First-principles data

With hybrid DFT (HSE06), we obtain for an N vacancy near the interface of Si₃N₄ on the polar faces of GaN (GaN side of interface 1, the Ga-face (0001) of GaN facing Si₃N₄, 1.4 Å in, 4 Ga neighbours) (remark: one site in one model) a net spin moment (charge state +2) of 1 μB, a shortest distance across the vacancy, Ga-Ga (charge state +2) of 3.36 Å and a largest Hirshfeld spin of one atom, on Ga (charge state +2) of 0.15 μB. Calculations on a Si vacancy near the interface of pseudomorphic Si0.5Ge0.5 on Si(001) (0.7 Å into the Si from interface 1, at a site bonded to 1 Ge + 3 Si) with hybrid DFT (HSE06) (remark: one site in one model) yield a net spin moment (charge state +2) of 0.00 μB and a shortest distance across the vacancy, Si-Ge (charge state +2) of 3.56 Å.